{"compound": "low quartz (SiO2)", "system": "(V(Si) + H(i)) complex, spin magnetic moments of 1 and 0 μB in charge states -2 and -3, respectively, metastable in charge state -3", "method": "DD-r2SCAN", "remark": "one charge is never the lowest (negative U); an unsure charge correction; one vibration describes it poorly; such values missed their lab check", "Huang-Rhys parameter for charge state -2, from the relaxed geometry of charge state -3": 40, "effective phonon energy ħΩ in charge state -2, along the -2/-3 configuration coordinate [meV]": 43, "Huang-Rhys parameter for charge state -3, from the relaxed geometry of charge state -2": 110, "effective phonon energy ħΩ in charge state -3, along the -2/-3 configuration coordinate [meV]": 22}